Tl₃ErSe₃ (space group P2₁/m) by r2SCAN meta-GGA (remark: 4f levels left out) -> calculated bandgap 1.14 eV
CuCrSbO6 (space group P42nm) by r²SCAN+U -> incompressibility 216 GPa
CaCu₃MnRu₃O₁₂ (space group R3̄) by r2SCAN meta-GGA -> average volume per atom 9.9 A^3/atom
full-Heusler Co₂FeAl(210) surface by r2SCAN meta-GGA -> electron work function 4.31 eV